Computed values

Q: What does r2SCAN+rVV10 give for Na2CeNdSe4 (P2/m)?
A: The valence-band separation Ev1 − Ev2 within the VBM spin channel is 1.45 eV and the energy separation between the spin-up and spin-down valence-band maxima is 1.49 eV.

Task: estimate the r²SCAN result for Ca2TiPd3As4 (P-4m2).
Answer: net spin moment 0.0 μB per atom

Q: What does r²SCAN give for Ti6C2O2N (C2/m)?
A: The hyperbolic bandwidth is 0.00 eV and the mean ε2 over 800–2500 nm (interband only, no Drude term) is 43.

Q: What does r²SCAN give for La2MgPd3P4 (P-4m2)?
A: The average net Bader charge per La atom is 1.64 e, the average net Bader charge per Mg atom is 1.62 e, the average net Bader charge per Pd atom is -0.43 e and the average net Bader charge per P atom is -0.90 e.

Q: What does r2SCAN+rVV10 shifted to the HSE06 gap give for MgI2·8H2O (Cmce)?
A: The refractive index na at 589 nm is 1.62, the b-axis refractive index at 589 nm is 1.66 and the nc(589 nm) is 1.63.

Q: What does r²SCAN give for Mg4Rh3Au (R-3m)?
A: The average net Bader charge per Mg atom is 1.59 e, the average net Bader charge per Rh atom is -1.57 e and the average net Bader charge per Au atom is -1.65 e.

Task: estimate the r2SCAN+rVV10 shifted to the HSE06 gap result for Cs2SnS3 (C2/m).
Answer: b-axis refractive index at 589 nm 1.96, refractive index at 589 nm in a direction 48° from the a axis 2.08 and refractive index at 13° from [001] at a wavelength of 589 nm 2.09

Q: What does r²SCAN give for V2Cr2C3 (C2/m) (remark: metallic, and in good metals electrons carry most of the heat)?
A: The Pugh's ductility index (B/G) is 1.46, the P-wave velocity VP is 8.09 km s⁻¹, the shear wave velocity is 4.84 km s⁻¹, the mean sound speed is 5.36 km s⁻¹, the TD is 745 K and the theoretical minimum κL is 2.2 W m⁻¹ K⁻¹.

Q: What does r²SCAN give for SrAu5 (P6/mmm)?
A: The B0 is 103 GPa.

Task: estimate the r²SCAN result for Ti2Pd2In (P4/mbm).
Answer: titanium site moment 0.05 Bohr magnetons

Task: estimate the r2SCAN+rVV10 shifted to the HSE06 gap result for tin hexaselenohypodiphosphate (P21/c).
Answer: refractive index extrapolated to infinite wavelength 3.15, high-frequency dielectric constant ε∞ 9.92, n at 589 nm 3.81, birefringence Δn at long wavelengths 0.082, birefringence at a wavelength of 589 nm 0.257 and absorption threshold for vertical transitions at α = 1 μm⁻¹ 2.00 eV

Q: What does HSE06 give for bonattite (CuSO4·3H2O)?
A: The computed min. direct gap is 4.37 eV.

Q: What does HSE06 give for double perovskite La2MnTiO6?
A: The maximum magnitude of the atomic-sphere moment μ(Mn) is 4.20 Bohr magnetons.

Q: What does r²SCAN give for Sr8Ca2La (C2/m)?
A: The Sr 4d partial density of states at the Fermi level per eV per Sr atom is 0.70, the Ca 3d partial density of states at the Fermi level per eV per Ca atom is 0.56, the La 5d partial density of states at the Fermi level per eV per La atom is 1.25 and the La 4f partial density of states at the Fermi level per eV per La atom is 0.055.

Q: What does r²SCAN give for MnFe2Ir (P4/mmm)?
A: The lightness in the CIE L*a*b* color space is 85, the CIE 1976 a* coordinate is 0.00, the b* (CIELAB color) is 0.00 and the CIELAB chroma C* is 1.

Task: estimate the r2SCAN+U result for Sr2Fe2O5 (Pbam).
Answer: energy above hull (E_hull) 9 meV atom⁻¹ and mass density 5.22 g/cc